BaThBi4 (Cmcm) by r2SCAN+rVV10 → density 9.75 g/cc, formation energy ΔEcp relative to the most competing phases 37 meV/atom, cohesion energy 3.84 eV/atom, density of states at the Fermi energy 0.47 per eV per atom
Pa9Sc intermetallic (P4/nmm, No. 129) by DFT-r2SCAN → V/N 24.6 A^3/atom
thallium tin oxide Tl2Sn3O7 (P-1, No. 2) by DFT-r2SCAN → formation enthalpy -1.52 eV/atom
PbOF (C2/c, No. 15) by optB86b-vdW → magnetic moment 0.00 Bohr magnetons per atom